First-principles data

Formula; Space group; System; Functional; Result
Co3Fe4Ni; Im-3m; under uniaxial strain of +2% in the [111] direction; GGA-PBE; calculated band gap 0.00 eV
Al4PAs2Sb; Cm; on the lattice of Ga4PAs2Sb; GGA-PBE; calculated band gap 0.86 eV
ordered HgS0.6Se0.4; I-4m2; at the lattice parameters of Cd5S3Se2; PET-OMat-S (machine-learned potential); "shear modulus (Hill average) 15.33 GPa; Young's modulus (Hill average) 41.97 GPa; elastic constant C11 79.82 GPa; elastic constant C12 31.83 GPa; elastic constant C13 48.09 GPa; elastic constant C33 62.94 GPa"
SbRuO3; R3c; -; GGA-PBEsol; "density 7.980 g/cm³; mean distance to the nearest neighbour 2.076 Å; lattice constant a 5.679 Å; lattice constant c 12.11 Å; mean distance from the Sb site to its 6 nearest neighbours 2.307 Å"